Calculated properties

- Hg3ZnTe4 in P-43m, Sb substituting for Te, 1 in 16: PET-MAD-S 1.6 (machine-learned potential) ΔE<sub>sub</sub> 0.99 eV
- barium zinc arsenide (BaZn<sub>2</sub>As<sub>2</sub>) in No. 62, (010) surface, 4.2 Å thick: LDA IP 3.99 eV
- MgB<sub>2</sub>Si<sub>2</sub> in No. 14: rSCAN DOS within ~0.4 eV of E<sub>F</sub> 0.225 states/eV per atom
- 2H-silicon carbide in No. 186, Ga replacing Si (GaSi), on 1 of 18 sublattice sites: PBE+D3 (remark: doubtful) total magnetic moment per cell 0.255 μ_B, largest atomic spin magnetic moment 0.037 μ_B
- hafnium zirconium titanium oxide (HfZrTi<sub>2</sub>O<sub>8</sub>) in No. 3: PBE mean clamped-ion dielectric constant 5.824, directionally averaged long-wavelength refractive index 2.413
- hexagonal germanium dioxide(0001) surface, 9.6 Å thick: rigid-ion Morse (force field) E<sub>surf</sub> 1.22 J/m2
- Si<sub>2</sub>GeSn in No. 115, P replacing Ge (PGe), +2.4% (001) epitaxial strain, dopant fraction 1/8: r2SCAN+rVV10 calculated gap between the highest occupied and lowest unoccupied levels 0.000 eV
- ruthenium nickel germanide (RuNiGe<sub>4</sub>) in No. 166, (11-20) surface, 8.1 Å thick: PBE DOS within ~0.2 eV of E<sub>F</sub> 0.540 states/eV per atom
- HfTiSbP in P63mc, C substituting for P, 1 in 8: r2SCAN+D3(BJ)-ATM+SOC DOS within ~0.4 eV of E<sub>F</sub> 0.373 states/eV per atom
- Mn-Sn compound Mn<sub>3</sub>Sn, (0001)-oriented slab, thickness: approx. 8 Å: PBE DOS within ~0.2 eV of E<sub>F</sub> 1.058 states/eV per atom, DOS spin polarization near E<sub>F</sub> -3.92 %, largest atomic spin magnetic moment 2.643 μ_B
- Co-Ag-Sn compound CoAgSn<sub>2</sub> in No. 31: PBE cell volume per atom 20.1 Å3/atom
- antifluorite Mg2Sn in Fm-3m, neutral Mg interstitial, 24-atom cell: PBE displacement d<sub>max</sub> of the most displaced host atom 0.105 Å
- yttrium scandium nitride (YSc<sub>2</sub>N<sub>3</sub>) in No. 12, Cd replacing Sc (CdSc) (site 1 of 3), on 1 of 8 sublattice sites: r2SCAN (remark: doubtful: it includes the strain energy of another functional's geometry) ΔE<sub>sub</sub> 6.26 eV
- CuO (cupric oxide) in No. 131, (101) surface, 7.6 Å thick: BLYP+U E<sub>vac</sub> − E<sub>F</sub> 5.47 eV [observed: CuO (C2/c): work function 5.34 eV (photoemission)]
- Hg4TeS3 in P-43m: Stillinger-Weber (force field) compression modulus 60 GPa
- CdSiP<sub>2</sub> (cadmium silicon phosphide) in No. 160, (11-20) surface, 7.8 Å thick: revPBE (remark: doubtful: it includes the strain energy of another functional's geometry) E<sub>surf</sub> 0.16 J/m2